- orthorhombic VMoWNbO8 (#47): r2SCAN (remark: doubtful: the cell and its end members may not have kept one structure) VW2NbO8–VMo2NbO8 mixing energy (Pmmm endmembers as reference) 1.798 meV per atom